Calculated properties

1. tetragonal CuFeRh6 (space group P4/mmm): DFT-r2SCAN electron occupation of the 3d subshell per iron atom 6.4, occupied Fe 3d band center relative to the Fermi level -3.54 eV, electron occupation of the 4d subshell per rhodium atom 8.3, occupied Rh 4d band center relative to the Fermi level -2.80 eV, electron occupation of the 3d subshell per copper atom 9.7, occupied Cu 3d band center relative to the Fermi level -2.72 eV
2. trigonal BiO6Pt2 (space group P-31m): DFT-r2SCAN bandwidth of hyperbolic dispersion 0.08 eV, avg. Im ε_inter for λ from 800 to 2500 nm 6.7
3. IrAsS (space group Pca21): DFT-r2SCAN elastic constant C11 399 GPa, elastic constant C12 72.4 GPa, elastic constant C13 73.8 GPa, elastic constant C22 403 GPa, elastic constant C23 72.6 GPa, elastic constant C33 401 GPa
4. rhombohedral Cr4MgS8 (space group R-3m): DFT-r2SCAN average Bader charge of Mg 1.71 e, average Bader charge of Cr 1.40 e, average Bader charge of S -0.92 e
5. monoclinic Br4PbSr (space group C2/m): r²SCAN+rVV10 E_form -1.7 eV per atom
6. tetragonal Cu6Ge2Mg (space group P4/mmm): DFT-r2SCAN average volume per atom 14 Å³ per atom
7. monoclinic Br6CoFe (space group C2/m): r²SCAN+U+rVV10 shortest Co–Br bond length 2.53 Å, shortest Fe–Br bond length 2.55 Å
8. Na3Ca4(PO4)3(TeO3) (space group P63): DFT-r2SCAN electron mass m* in the basal (ab) plane 30 mₑ, electron mass parallel to the c-axis 0.78 mₑ
9. rhombohedral Fe9Mo2Nb (space group R-3m): DFT-r2SCAN Mo NQCC (absolute value) 1.87 MHz, highest-frequency Mo NQR line 0.561 MHz
10. triclinic C10H13ClN3O3P (space group P-1): r²SCAN+rVV10 electron occupation of the 2p subshell per oxygen atom 4.8, mean energy of the filled oxygen 2p states measured from the valence band edge -3.79 eV, electron occupation of the 2p subshell per nitrogen atom 3.7, mean energy of the filled nitrogen 2p states measured from the valence band edge -4.34 eV, electron occupation of the 3p subshell per chlorine atom 5.0, mean energy of the filled chlorine 3p states measured from the valence band edge -3.03 eV
11. La(SH)2Br (space group P21/m): DFT-r2SCAN electron m* at 5° relative to [101] 1.2 mₑ, electron m* at 4° relative to [10−1] 1.7 mₑ, effective electron mass in the b direction 2.3 mₑ
12. monoclinic B36CSc2Si9 (space group Cm): DFT-r2SCAN m*_DOS (electrons) 0.82 mₑ, CB effective density of states at 300 K 1.9e+19 cm^-3, gap to the next-higher conduction band 0.11 eV, m_h* 0.82 mₑ, hole DOS mass m_dh 1.7 mₑ, N_v at 300 K 5.7e+19 cm^-3
13. triclinic C3H7O2N (space group P-1): r²SCAN+rVV10 electron m* at 21° relative to [1−10] 2.3 mₑ, electron m* at 18° relative to [110] 3.1 mₑ, electron m* at 16° relative to the c axis 7.9 mₑ
14. orthorhombic BaCaGa2 (space group Pnma): DFT-r2SCAN average volume per atom 32 Å³ per atom
15. Chevrel-phase BiMo6Se8: DFT-r2SCAN volume-normalized absorption cross section of a small nanosphere in water (400–700 nm) 7.9 μm²/μm³, volume-normalized absorption cross section of a small nanosphere in water (700–1350 nm) 4.7 μm²/μm³
16. Sc8PtAl2 (space group Immm): DFT-r2SCAN D(E_F) 0.63 per eV per atom